Simulation summary

We ran ωB97X-D3(BJ) on the entrance-channel complex of the gas-phase RhCl3 + SiH2I2 → RhCl2I + SiH2ClI exchange reaction (singlet) and found that its d(Si–Cl) for the bond formed by the reaction is 3.47 Å and its bond order (Mayer) of the Si–Cl bond formed on going from reactants to products is 0.04.

When the transition structure for Ir(SiH2Cl)Cl4 formation from IrCl3 and SiH2Cl2 by gas-phase oxidative addition (triplet path) is calculated with ωB97X-D3(BJ), the bond-breaking Si···Cl distance is 2.22 Å, the Mayer bond order of the breaking Si–Cl bond is 0.82, the Ir-Si distance (forming bond) is 2.73 Å, the Mayer bond order (MBO) of the Ir–Si bond being formed is 0.35, the Ir-Cl distance (forming bond) is 2.39 Å and the Mayer bond order (MBO) of the Ir–Cl bond being formed is 0.47.

When the product complex of the gas-phase ligand exchange InHCl2 + SiH4 → InH2Cl + SiH3Cl (singlet) is calculated with ωB97X-D3(BJ), the d(Si–Cl) for the bond formed by the reaction is 2.10 Å and the bond order (Mayer) of the Si–Cl bond formed on going from reactants to products is 0.96.

We ran ωB97X-D3(BJ) on the gas-phase oxidative addition Pt(CH3)2(cod) + SiH2Cl2 → Pt(SiH2Cl)(CH3)2(cod)Cl (cod: 1,5-cyclooctadiene) and found that its r_Si–Cl (broken bond, product geometry) is 3.08 Å, its MBO of the broken Si–Cl bond in the product is 0.07, its interatomic distance R(Pt-Si) of the newly created bond in the product is 2.27 Å, its Mayer bond order of the product's new platinum–silicon bond is 0.88, its interatomic distance R(Pt-Cl) of the newly created bond in the product is 2.42 Å and its Mayer bond order of the product's new platinum–chlorine bond is 0.72.